DFT results

When MnSr2Te2F2 (P-4m2, #115) is calculated with r²SCAN, the Mn-site μ_spin magnitude (incl. SOC) is 4.30 μ_B.
When Co17Hf2 (R-3m, #166) is calculated with r²SCAN, the Hf-site μ_spin magnitude (incl. SOC) is 0.40 μ_B, the Co-site μ_spin magnitude (incl. SOC) is 1.84 μ_B and the total spin magnetization with SOC is 27.63 μB per formula unit.